Simulation summary

With rev-vdW-DF2, we obtain for a neutral N monovacancy (V_N) in Hf₄Al₂CN [P3̄m1, No. 164] (32-atom supercell) a density of states within about 0.4 eV of the Fermi level of 0.422 states/eV per atom.